MgGaF5 in Immm by r²SCAN → electron density of states mass 0.52 m_e, effective density of conduction states at 300 K 9.5e+18 per cm³, distance to the next conduction band 4.44 eV, hole mass 3.5 m_e, hole density of states mass 3.9 m_e, effective density of valence states at 300 K 1.9e+20 per cm³
Se2S in P21 by r2SCAN+rVV10 → gap slope with pressure -137 meV/GPa, theoretical gap slope with log volume 1.74 eV, theoretical least direct gap slope with log volume 1.74 eV, hydrostatic bulk modulus 12.7 GPa
MnVCl6 in P1 by r2SCAN+U+rVV10 → mean electron mass 6.50 electron masses
AgGaAl4 in P21/m by r²SCAN → shear modulus 28.6 GPa, Young's modulus 77.6 GPa, Poisson ratio 0.36, density 4.83 g/cm³, hydrostatic bulk modulus 89.2 GPa, universal anisotropy index 0.38
Ba(OCN)I in Pnma by r²SCAN → electron density of states mass 0.89 m_e, effective density of conduction states at 300 K 2.1e+19 per cm³, distance to the next conduction band 0.10 eV, hole mass 3.2 m_e, hole density of states mass 5.4 m_e, effective density of valence states at 300 K 3.2e+20 per cm³
MgWF6 in R-3 by GW (G0W0@r2SCAN) → theoretical least direct gap 4.27 eV, distance between the two spins' valence tops 5.46 eV, distance between the two spins' conduction bottoms 0.75 eV, quasiparticle weight at valence top 0.80, quasiparticle weight at conduction bottom 0.80
BaNb2As2 in I4/mmm by r²SCAN → unscreened plasma energy of free electrons 3.60 eV, least unscreened plasma energy over polarisations 1.93 eV, lowest plasmon 12.40 eV, sunlight absorbed by an opaque piece 56 %, daylight through a 10 nm film 33 %, width of hyperbolic range 0.29 eV
RbNa2TlI4 in P2/m by r2SCAN+rVV10 → hole mass (at 8° from the normal to the ab plane) 0.62 m_e, hole mass (along b) 2.4 m_e, hole mass (at 8° from a) 4.6 m_e
Mg6RhAu5 in Cmmm by r²SCAN → shear modulus 29.7 GPa, Young's modulus 80.8 GPa, Poisson ratio 0.36, density 10.1 g/cm³, hydrostatic bulk modulus 97.4 GPa, universal anisotropy index 5.6
K2Y4Cu4S9 in C2/m by r²SCAN → energy of formation -1.7 eV per atom
ThCr2Si2-type BaPd2As2 in I4/mmm by r²SCAN → interband ε2 (0.5 eV) 17, interband ε2 (0.75 eV) 13, interband ε2 (1 eV) 9.3, interband ε2 (1.25 eV) 13, interband ε2 (1.5 eV) 15, interband ε2 (2 eV) 13
U2RuGa8 in P4/mmm by r²SCAN → largest spin moment within a sphere 2.21 μB
CaP5 in P21/m by r²SCAN → reflectance (450 nm) 32 %, reflectance (550 nm) 30 %, reflectance (633 nm) 31 %, reflectance (650 nm) 33 %
NaMnPaS4 in Imma by r²SCAN → quadrupole coupling size (Mn) 19.9 MHz, highest NQR line (Mn) 5.36 MHz
Pb4(BO3)2(SO4) in P21/c by r²SCAN → electron density of states mass 0.94 m_e, effective density of conduction states at 300 K 2.3e+19 per cm³, distance to the next conduction band 0.00 eV, hole mass 2.7 m_e, hole density of states mass 4.7 m_e, effective density of valence states at 300 K 2.5e+20 per cm³
Pd2HfIn in Fm-3m by r²SCAN → electrons per atom (filled shells, In 5p) 2.5, band centre from the Fermi level (filled shells, In 5p) -3.21 eV
MnTa2F12 in P-1 by r2SCAN+U+rVV10 shifted to the HSE06 gap → onset of direct absorption at 1 per μm 5.53 eV, theoretical onset above band gap 0.06 eV, onset of direct absorption at 10 per μm 5.70 eV, direct absorption at 589 nm 0.00 per μm, efficiency of an ideal solar cell 0.5 μm thick by direct absorption 0.0 %
C3H9Cl2CuNO2 in P21/c by r2SCAN+rVV10 → electrons per atom (filled shells, N 2p) 2.8, band centre from the valence band top (filled shells, N 2p) -4.61 eV, electrons per atom (filled shells, H 1s) 0.6, band centre from the valence band top (filled shells, H 1s) -5.62 eV, electrons per atom (filled shells, Cu 3d) 9.3, band centre from the valence band top (filled shells, Cu 3d) -2.06 eV
RbFeHfTe3 in P-1 by r2SCAN+rVV10 → energy above hull 27 meV/atom, cohesive energy 4.16 eV/atom, density 6.25 g/cm³, formation energy with spin-orbit coupling -0.827 eV/atom
BaPdAl2 in Cmcm by r²SCAN → reflectance (450 nm) 37 %, reflectance (550 nm) 44 %, reflectance (633 nm) 48 %, reflectance (650 nm) 50 %
Zr4AsP3 in R-3m by r²SCAN → interband ε2 (3 eV) 12, interband ε2 (5 eV) 9.7
Ag2HgGeTe4 in I-4 by r2SCAN+rVV10 → gap slope with pressure 46.8 meV/GPa, theoretical gap slope with log volume -2.17 eV, theoretical least direct gap slope with log volume -2.17 eV, hydrostatic bulk modulus 46.3 GPa
La2HfPt4Ge3 in P-4m2 by r²SCAN → permittivity at 633 nm (ε1) 2.4, permittivity at 633 nm (ε2) 14
Zr6C2O in Pnnm by r²SCAN → permittivity at 633 nm (ε1) -0.15, permittivity at 633 nm (ε2) 14